According to optB88-vdW//rev-vdW-DF2, *CCCHCHCHCC + *O → *CCCHCCHCC + *OH on Ru(101̄5) (remark: not checked against measurements) has a reaction energy (each species adsorbed separately) of 0.43 eV. According to r²SCAN+rVV10//rev-vdW-DF2, the reaction CH2CHCCH2* + O* → CH2CHCCH* + OH* on Mo(110) (remark: not checked against measurements) has a reaction energy (each species adsorbed separately) of 0.36 eV.